Computed values

orthorhombic KNaSrBr4 (space group No. 74) was studied in hybrid DFT (HSE06), where its computed least direct gap equals 5.24 eV and its computed band gap with spin-orbit coupling equals 5.16 eV.